Calculated properties

Calculations on wurtzite InN in P6_3mc (+0.5% biaxial strain in the (0001) plane) with GFN1-xTB (tight binding) yield an energy relative to the unstrained structure of 0.368 meV per atom and a mean in-plane normal stress in the tension-positive convention of 0.674 GPa.
Calculations on ordered CdS0.2Te0.8 in R3m (+1.6% uniaxial strain along [11-20]) with Stillinger-Weber (force field) yield an energy relative to the unstrained structure of 1.505 meV per atom and a uniaxial stress (tension positive) of 0.944 GPa.
With PBE, we obtain for ordered Mg0.5Zn0.5O in P3m1 (+1.6% uniaxial strain along [0001], other dimensions held) an energy relative to the unstrained structure of 1.502 meV per atom and a uniaxial stress (tension positive) of 2.756 GPa.
Calculations on PbSeSnTe in P4/mmm (-3% biaxial strain in the (001) plane) with MACE-MPA-0 (machine-learned potential) yield an energy relative to the unstrained structure of 20.47 meV per atom and a mean in-plane normal stress in the tension-positive convention of -3.750 GPa.
With PBE, we obtain for SnSi3C4 in Amm2 (+1.5% uniaxial strain along [001]) an energy relative to the unstrained structure of 2.060 meV per atom and a uniaxial stress (tension positive) of 3.844 GPa.
Calculations on La2O7Ti2 pyrochlore (+1% biaxial strain in the (110) plane) with r2SCAN yield an energy relative to the unstrained structure of 2.512 meV per atom and a mean in-plane normal stress in the tension-positive convention of 3.364 GPa.
Calculations on tetragonal BaO3Ti (+0.5% uniaxial strain along [100]) with MACE-MPA-0 (machine-learned potential) yield an energy relative to the unstrained structure of 0.188 meV per atom and a uniaxial stress (tension positive) of 0.887 GPa.
Calculations on 14H-CSi (+3% biaxial strain in the (10-10) plane, other dimensions held) with PBEsol (remark: doubtful) yield an energy relative to the unstrained structure of 30.16 meV per atom.
With PET-OMat-S (machine-learned potential), we obtain for Li7NbO6 (lithium niobium oxide) in R3 (+2% biaxial strain in the (0001) plane, other dimensions held) an energy relative to the unstrained structure of 4.744 meV per atom and a mean in-plane normal stress in the tension-positive convention of 3.803 GPa.
Calculations on As2O7Zn2 in C2/m (+0.5% biaxial strain in the (100) plane) with PBE yield an energy relative to the unstrained structure of 0.277 meV per atom and a mean in-plane normal stress in the tension-positive convention of 0.900 GPa.
Calculations on Pb5Ge11 (lead germanide) in P3m1 (+3% biaxial strain in the (0001) plane, other dimensions held) with r2SCAN (remark: doubtful) yield an energy relative to the unstrained structure of 16.46 meV per atom.
With MACE-MPA-0 (machine-learned potential), we obtain for NaBiH6 (sodium bismuth hydride) in R-3 (-0.75% biaxial strain in the (0001) plane) an energy relative to the unstrained structure of 0.074 meV per atom and a mean in-plane normal stress in the tension-positive convention of -0.106 GPa.
With SevenNet-l3i5 (machine-learned potential), we obtain for ordered In1.5Al0.5O3 in R3 (+0.8% biaxial strain in the (0001) plane) an energy relative to the unstrained structure of 1.640 meV per atom and a mean in-plane normal stress in the tension-positive convention of 2.736 GPa.
With SevenNet-0 (machine-learned potential), we obtain for a free-standing 2D crystal of WTe2 (tungsten telluride) (-1.5% biaxial strain in its plane) an energy relative to the unstrained structure of 5.760 meV per atom and an avg. in-plane σ_2D (tension > 0) of -1.736 N/m.
With r2SCAN, we obtain for OTe2Y2 in P-6m2 (+2% uniaxial strain along [0001], other dimensions held) an energy relative to the unstrained structure of 5.619 meV per atom and a uniaxial stress (tension positive) of 3.245 GPa.
Calculations on intermetallic Cu3Ag3Sn2 in Pmm2 (+2% biaxial strain in the (001) plane) with PET-OMAD-S (machine-learned potential) yield an energy relative to the unstrained structure of 3.436 meV per atom and a mean in-plane normal stress in the tension-positive convention of 1.974 GPa.
Calculations on Mo3IrO8 (molybdenum iridium oxide) in R-3 (-2.4% biaxial strain in the (0001) plane, other dimensions held) with PBE (remark: doubtful) yield an energy relative to the unstrained structure of 24.84 meV per atom.
With MEAM (force field), we obtain for Fe2CoNi in P4/mmm (+1% biaxial strain in the (001) plane) an energy relative to the unstrained structure of 0.802 meV per atom and a mean in-plane normal stress in the tension-positive convention of 1.148 GPa.
Calculations on intermetallic Ba3Sn2 in P4_32_12 (+1% uniaxial strain along [001]) with PET-MAD-S 1.6 (machine-learned potential) yield an energy relative to the unstrained structure of 0.581 meV per atom and a uniaxial stress (tension positive) of 0.469 GPa.
With PET-MAD-S 1.6 (machine-learned potential), we obtain for InAlO3 (indium aluminum oxide) in R32 (-4.5% biaxial strain in the (0001) plane) an energy relative to the unstrained structure of 64.29 meV per atom and a mean in-plane normal stress in the tension-positive convention of -22.53 GPa.
With MACE-MPA-0 (machine-learned potential), we obtain for a sheet of CrI3 (+0.75% biaxial strain in its plane) an energy relative to the unstrained structure of 0.620 meV per atom and an avg. in-plane σ_2D (tension > 0) of 0.245 N/m.
With MACE-MPA-0 (machine-learned potential), we obtain for ThB6 (thorium boride) in Pm-3m (+0.8% biaxial strain in the (001) plane) an energy relative to the unstrained structure of 1.818 meV per atom and a mean in-plane normal stress in the tension-positive convention of 3.623 GPa.
Calculations on SnPb2SiGe4 in Amm2 (+1.5% biaxial strain in the (010) plane, other dimensions held) with PBE yield an energy relative to the unstrained structure of 4.249 meV per atom and a mean in-plane normal stress in the tension-positive convention of 1.478 GPa.
Calculations on Li2CdZnP2 (lithium cadmium zinc phosphide) in R3m (+2% biaxial strain in the (0001) plane) with PBEsol yield an energy relative to the unstrained structure of 5.462 meV per atom and a mean in-plane normal stress in the tension-positive convention of 2.613 GPa.